Computed values

Compound	Symmetry	Method	Remark	Result
CaO4V2	Fddd	r²SCAN+U	-	single-axis rms displacement u_rms (Ca, 298 K) 0.082 angstrom; single-axis rms displacement u_rms (V, 298 K) 0.069 angstrom; single-axis rms displacement u_rms (O, 298 K) 0.081 angstrom
BaTe4Y2	Pnma	r²SCAN+rVV10	-	average phonon frequency of the Ba atoms 78 1/cm; average phonon frequency of the Y atoms 130 1/cm; average phonon frequency of the Te atoms 96 1/cm
NaGd(SO4)2·H2O	P3_221	r2SCAN	has imaginary modes	minimum phonon frequency (negative if imaginary) -152 1/cm; frequency of the highest phonon mode 3801 1/cm; highest zone-centre LO frequency 3801 1/cm
beta1-F6K2U	-	r²SCAN+U	-	frequency of the highest phonon mode 462 1/cm; average phonon frequency 222 1/cm; Debye temperature from the first moment of the phonon density of states 426 K; widest gap in the phonon density of states 13 1/cm; zero-point vibrational energy 41.3 meV per atom; gravimetric heat capacity at constant volume (298 K) 0.467 J/(g K)